Simulation summary

When C18H16N2S4 [P21/c] is calculated with r2SCAN+rVV10, the me* is 6.00 m0.

When Cu5Si2Se7 [C2] is calculated with r²SCAN, the ρλ along the worst axis is 60.9 ×10⁻¹⁶ Ω m².

We ran r²SCAN on La2NiIr3Ge4 [P-4m2] and found that its calculated energy gap including spin-orbit interaction is 0.00 eV.

We ran r²SCAN on Au8Zn2Sb [C2/m] and found that its Zn-site Vzz is -2.32 ×10²¹ V/m², its Zn quadrupolar asymmetry parameter ηQ is 0.93, its Zn quadrupolar coupling constant CQ (absolute value) is 6.83 MHz, its frequency of the uppermost Zn NQR line is 1.83 MHz, its Sb-site Vzz is 5.87 ×10²¹ V/m² and its Sb quadrupolar asymmetry parameter ηQ is 0.45.

We ran HSE on LaTaON2 [P21/c] and found that its calculated bandgap energy is 2.28 eV. Measurements on LaTaON2 (perovskite) find an optical gap of 2.0 eV (powder, from absorption onset wavelength, diffuse reflectance).

We ran r²SCAN on Ba2Pt3AuGe4 [P-4m2] and found that its partial DOS of Ba 5d states at EF per eV and Ba atom is 0.51, its partial DOS of Pt 5d states at EF per eV and Pt atom is 0.31, its partial DOS of Au 5d states at EF per eV and Au atom is 0.16, its partial DOS of Ge 4s states at EF per eV and Ge atom is 0.041 and its partial DOS of Ge 4p states at EF per eV and Ge atom is 0.56.

We ran r2SCAN + SOC on Ca5Si2N6 [C2/m] and found that its VB spin splitting is 0.00 meV, its spin-splitting coefficient αVB is 0.00 eV Å, its conduction-band spin splitting Δc is 0.00 meV and its conduction band spin splitting parameter αc is 0.00 eV Å.

When Zr2Ni4AlSi3 [P-4m2] is calculated with r²SCAN, the C11 is 286 GPa, the C12 is 92.0 GPa, the C13 is 156 GPa, the C33 is 229 GPa, the C44 is 97.3 GPa and the C66 is 77.9 GPa.

We ran HSE on Rb2PaOCl5 [I4mm] and found that its calculated bandgap energy is 5.19 eV.

When Mg2IrPd [Fm-3m] is calculated with r²SCAN, the L* is 84, the a* value is 2, the colour coordinate b* is 3 and the CIELAB chroma is 3.

We ran r²SCAN on SrPt5Ga2 [Immm] and found that its ρλ along the worst axis is 25.3 ×10⁻¹⁶ Ω m².

When La3AsSe6 [Cmc21] is calculated with r2SCAN+rVV10, the me* is 1.40 m0.